DFT-LDA gives KB₂SbO₆ in R3̄ (remark: doubtful) a hole effective mass (harmonic mean over directions) of 3.080 mₑ.

HSE06+D3 predicts that C₄H₈N₂O₄ in C2/m (+2.4% shear strain between [100] and [010]) (remark: doubtful) has a hole effective mass (harmonic mean over directions) of 5.925 mₑ.

LMBJ gives Cu2MgSiSSe3 in Cm a hole effective mass (harmonic mean over directions) of 0.732 mₑ.

r²SCAN+D3(BJ) predicts that C₂H₆Zn in P2₁/c (at 8 GPa) has a hole effective mass (harmonic mean over directions) of 1.369 mₑ.

GGA-PBEsol predicts that SrPbH2O2ClBr in P3m1 (+1.6% uniaxial strain along [11-20]) has a hole effective mass (harmonic mean over directions) of 1.803 mₑ, an elastic strain energy of 0.535 meV atom⁻¹ and an axial stress under uniaxial loading (tensile positive) of 0.651 GPa.

vdW-DF2 predicts that HfW₂Se₈ in P3̄m1 has a hole effective mass (harmonic mean over directions) of 0.699 mₑ.

BEEF-vdW predicts that BaSr₃O₃ in Imm2 (-0.5% biaxial strain in the (001) plane) has a hole effective mass (harmonic mean over directions) of 0.567 mₑ.

HSE predicts that BaTiO₃ in Amm2 (+1.8% shear strain between [001] and [010]) (remark: doubtful) has a hole effective mass (harmonic mean over directions) of 1.224 mₑ.

r²SCAN predicts that Cd₃Mg₂Te₅ in R3m has a hole effective mass (harmonic mean over directions) of 0.324 mₑ.

r²SCAN+D3(BJ) gives CO2 in Pa-3 (+3% uniaxial strain along [110], other dimensions held) (remark: doubtful) a hole effective mass (harmonic mean over directions) of 4.396 mₑ.

r²SCAN predicts that Ca₃GeO₅ in P4̄3m has a hole effective mass (harmonic mean over directions) of 2.145 mₑ.

GAM predicts that chalcopyrite ZnGeP₂ has a hole effective mass (harmonic mean over directions) of 0.265 mₑ. In the lab, ZnGeP2 (I-42d) shows a hole mass of 0.5 m_e (chalcopyrite).

GGA-PBEsol predicts that LaNbO₄ in I4₁/amd (on the lattice of LuNbO4) (remark: doubtful) has a hole effective mass (harmonic mean over directions) of 1.466 mₑ.

r²SCAN gives GaAl4PAs4 in R3m a hole effective mass (harmonic mean over directions) of 0.260 mₑ.

rev-vdW-DF2 predicts that Ge₆SnSe₈ in R3̄ (remark: doubtful) has a hole effective mass (harmonic mean over directions) of 1.359 mₑ.

r²SCAN predicts that Mg₂Zn₃SSe₄ in R3m has a hole effective mass (harmonic mean over directions) of 0.371 mₑ.

MGGAC predicts that C51H33Cl3O4S4 in P1 (at 2 GPa) has a hole effective mass (harmonic mean over directions) of 3.883 mₑ.

HSE gives MgSnN₂ in Cm (remark: doubtful) a hole effective mass (harmonic mean over directions) of 0.632 mₑ.

r²SCAN+D3(BJ) predicts that SeO₂Cl₂ in Fdd2 (at 8 GPa) (remark: doubtful) has a hole effective mass (harmonic mean over directions) of 3.015 mₑ.

MS1 gives BaSrHfS₄ in P2₁/m a hole effective mass (harmonic mean over directions) of 1.490 mₑ.

LAK predicts that MgLa₂O₄ in Cmce (on the lattice of MgIn2O4) has a hole effective mass (harmonic mean over directions) of 1.427 mₑ.

r²SCAN+D3(BJ) gives C5H13Cl3N2Zn in P21 (at 2 GPa) a hole effective mass (harmonic mean over directions) of 2.976 mₑ.

GGA-PBEsol gives BaZn₂As₂ in P3̄m1 (-1% biaxial strain in the (0001) plane) (remark: doubtful: the gap is so narrow that the bands may be inverted) a hole effective mass (harmonic mean over directions) of 0.131 mₑ.

GGA-PBEsol predicts that Sr₂TeSeV₄O₁₆ in C2/m (remark: doubtful) has a hole effective mass (harmonic mean over directions) of 2.928 mₑ.